[B3LYP] GaBr3 (P21/c) (remark: it relaxed far from the starting structure): E_form = -0.98 eV/atom [measured: GaBr3 (phase not stated): formation enthalpy = -92.4 kcal/mol (298 K)]
[HSE06, corrected for spin-orbit coupling] BiNbO4 (Pnna): E_form = -2.07 eV/atom